Calculated properties

| Compound | Case | Theory | Ground-state Bader charge of Hf [e] | Change in Hf Bader charge relative to the perfect crystal [e] |
|---|---|---|---|---|
| baddeleyite-type hafnium oxide | Zr_Hf–S_O complex, charge 0, on the O site with 3 Hf at 2.04 to 2.14 Å, atom: Hf with 6 O at 2.04 to 2.33 Å and 1 S at 2.37 Å, 2.4 Å from the defect | r²SCAN | 2.54 | -0.11 |